2H-niobium(IV) selenide, I at the Se position (ISe), on 1 of 16 sublattice sites by r²SCAN+D3(BJ)-ATM → energy of substitution -0.23 eV
chalcopyrite silver selenogallate, Cd at the Ga position (CdGa), on 1 of 10 sublattice sites by SevenNet-0+D3(BJ) (machine-learned potential) → energy of substitution 0.63 eV
Bi1 Mg2 O6 P1 in Cmcm, #63, Se at the O position (SeO) (4-fold site), on 1 of 24 sublattice sites by PBEsol → energy of substitution 4.48 eV
rhombohedral barium metatitanate in R3m, #160, Mg at the Ba position (MgBa), on 1 of 9 sublattice sites by r²SCAN+D3(BJ)-ATM+SOC (remark: doubtful: it includes the strain energy of another functional's geometry) → energy of substitution 2.91 eV
C1 Ge3 Si4 in Pmm2, #25, N at the C position (NC), on 1 of 4 sublattice sites by LDA (remark: doubtful: it includes the strain energy of another functional's geometry) → energy of substitution -1.96 eV
As7 Ga4 In4 Sb1 in Pm, #6, Mg at the In position (MgIn) (site 4 of 4), on 1 of 8 sublattice sites by HSE06 (remark: doubtful: it includes the strain energy of another functional's geometry) → energy of substitution 0.14 eV
N3 Sc2 Zr1 in P-3m1, #164, Mo at the Zr position (MoZr), on 1 of 4 sublattice sites by PET-MAD-S 1.6 (machine-learned potential) → energy of substitution 3.16 eV
beta-mercury(II) sulfide in F-43m, #216, Rh at the Hg position (RhHg), on 1 of 16 sublattice sites by r2SCAN → energy of substitution 0.79 eV
Al1 Ga3 P3 Sb1 in Amm2, #38, Sn at the Al position (SnAl), on 1 of 4 sublattice sites by MS0 (remark: doubtful: it includes the strain energy of another functional's geometry) → energy of substitution 2.09 eV
Mo1 Se8 Ti2 Zr1, S at the Se position (SSe) (next to 1 Mo and 2 Ti) in a sheet, on 1 of 16 sublattice sites by HSE06 (remark: doubtful: it includes the strain energy of another functional's geometry) → energy of substitution -0.23 eV
Br6 Cs2 Mo1 in Fm-3m, #225, S at the Br position (SBr), on 1 of 24 sublattice sites by AM05 (remark: doubtful: it includes the strain energy of another functional's geometry) → energy of substitution 0.63 eV
Al2 In1 N4 Sc1 in P3m1, #156, O at the N position (ON) (site 1 of 8), on 1 of 32 sublattice sites by LDA (remark: doubtful: it includes the strain energy of another functional's geometry) → energy of substitution -2.20 eV
C1 Si11 in P3m1, #156, B at the C position (BC), on 1 of 4 sublattice sites by PBEsol → energy of substitution -1.15 eV
gamma-Ba4Ta2O9 in P63/m, #176, Ag at the Ta position (AgTa), on 1 of 4 sublattice sites by r²SCAN+D3(BJ) → energy of substitution 12.81 eV
S8 Zr5 in R-3m, #166, Cl at the S position (ClS) (4-fold site), on 1 of 32 sublattice sites by HSE06 (remark: doubtful: the cells may differ in a second way, such as a distortion that only some of them made, so their differences needn't come from the stated change) → energy of substitution -0.18 eV
Cu4 Hf1 Mg1 in F-43m, #216, Co at the Cu position (CoCu), on 1 of 16 sublattice sites by PBEsol → energy of substitution 0.05 eV
Ge1 Si5 in Pm, #6, Al at the Ge position (AlGe), on 1 of 8 sublattice sites by OFR2 (remark: doubtful: it includes the strain energy of another functional's geometry) → energy of substitution 0.51 eV
skutterudite iridium triarsenide, Pd at the Ir position (PdIr), on 1 of 8 sublattice sites by PBEsol → energy of substitution 1.17 eV
Cd3 Hg5 Te8 in Cm, #8, Bi at the Te position (BiTe) (site 6 of 8), on 1 of 16 sublattice sites by LDA (remark: doubtful: it includes the strain energy of another functional's geometry) → energy of substitution 1.19 eV
Ge1 O8 Si2 Sn1 in P2/m, #10, Sb at the Sn position (SbSn), on 1 of 4 sublattice sites by LDA (remark: doubtful: it includes the strain energy of another functional's geometry) → energy of substitution 2.66 eV
Cr1 Mn3 V4 in P4/mmm, #123, W at the Cr position (W_Cr), on 1 of 4 sublattice sites by optB88-vdW (remark: doubtful: it includes the strain energy of another functional's geometry) → energy of substitution 0.54 eV
TiNb2Cu in P4mm, V substituting for Ti, 1 in 8 by PET-OMat-S (machine-learned potential) → energy of substitution 0.39 eV
O6 Ta3 W1 in R3, #146, Nb at the Ta position (NbTa) (site 3 of 3), on 1 of 12 sublattice sites by r2SCAN → energy of substitution -1.07 eV
B1 zirconium(III) nitride, In at the Zr position (InZr), on 1 of 16 sublattice sites by HSE06 → energy of substitution 5.27 eV
Cu2 Ge1 Pd1 Se4 in I-42m, #121, P at the Se position (PSe), on 1 of 16 sublattice sites by SevenNet-l3i5 (machine-learned potential) → energy of substitution 0.44 eV
HfTi6SiC4 in P-6m2, Zr substituting for Ti (site 2 of 3), 1 in 24 by HSE06 → energy of substitution 0.29 eV
Mg4Ag5Bi in P4/mmm, Sb substituting for Bi, 1 in 4 by MACE-MPA-0 (machine-learned potential) → energy of substitution 0.11 eV
Cd5 Mg1 S4 Te2 in P3m1, #156, Sb at the Te position (SbTe) (next to 4 Cd), on 1 of 8 sublattice sites by PET-OMat-S (machine-learned potential) → energy of substitution 1.34 eV
theta-Al2O3 in C2/m, Rh substituting for Al (6-fold site), 1 in 24 by SG4 → energy of substitution 6.16 eV
Al5 Ni4 Ti1 in P4/mmm, #123, Co at the Ni position (CoNi) (site 2 of 2), on 1 of 16 sublattice sites by r²SCAN+rVV10 → energy of substitution 0.43 eV
Ba1 O6 Ta4 in P4/mmm, #123, Zr at the Ba position (ZrBa), on 1 of 4 sublattice sites by HSE06 (remark: doubtful: it includes the strain energy of another functional's geometry) → energy of substitution 4.44 eV
HfCrCo in Amm2, Fe substituting for Co (next to 2 Co, 4 Cr and 6 Hf), 1 in 12 by HSE06 → energy of substitution 0.84 eV